{"compound": "Ag3ScF6", "space_group": "#182", "method": "DFT-r2SCAN", "dω_max/dP [cm-1/GPa]": 11.4, "mode Grüneisen parameter of the highest-frequency phonon": 0.94, "minimum phonon Gruneisen parameter with a low-frequency cutoff of 50 cm-1": -2.5, "bulk modulus (K) [GPa]": 47}
{"compound": "SrSi2B2O8", "space_group": "#62", "system": "holes in the valence band", "method": "HSE06 + SOC", "remark": "The holes are so heavy that they may hop rather than move in bands, which the calculation assumes", "S (300 K, doping 1e+18 cm⁻³) [μV K⁻¹]": 809, "S (300 K, doping 1e+19 cm⁻³) [μV K⁻¹]": 610, "S (300 K, doping 1e+20 cm⁻³) [μV K⁻¹]": 412, "S (300 K, doping 1e+21 cm⁻³) [μV K⁻¹]": 213}
{"compound": "Al5O3N3", "space_group": "Pmm2", "method": "DFT-r2SCAN", "frequency of the most intense Raman mode [cm-1]": 245, "area percentage of the strongest Raman peak": 46, "scattering efficiency of the strongest Raman line [×10⁻⁹ per cm per sr]": 49, "combined scattering efficiency of all Raman-active modes [×10⁻⁹ per cm per sr]": 110, "Tr(ε∞)/3": 3.36}
{"compound": "La2OS2", "space_group": "#62", "system": "calculated at 600 K", "method": "DFT-r2SCAN", "κL along a in a single 100 nm grain [W m-1 K-1]": 0.66, "lattice contribution to the thermal conductivity along b within one grain of size 100 nm [W m-1 K-1]": 2.1, "κL along c in a single 100 nm grain [W m-1 K-1]": 1.0}